Simulation summary

DFT (PBEsol) predicts that orthorhombic Ga2ZnMg2 (Fdd2) has a calculated density of 4.61 g/cm^3 and an electronic DOS g(EF) of 0.37 per eV per atom.